Calculated properties

Compound	Symmetry	System	Functional	Remark	Surface energy [J m-2]
(110) PdRhScMg surface	F-43m	11.2 Å film	HISS	doubtful: it includes the strain energy of another functional's geometry	1.47
(010) Ni5Si surface	Pmmn	10.9 Å film	r²SCAN	-	2.43